Calculated properties

amorphous InGaZnO4 (cooled at 270 K/ps), Ga atom (bonded to 4 O at 1.82 to 1.90 Å), defect-free, quenched sample 4; r²SCAN with semicore states (remark: such values missed their lab check; a learned potential made the glass); ⁷¹Ga QCC (C_Q) -19.7 MHz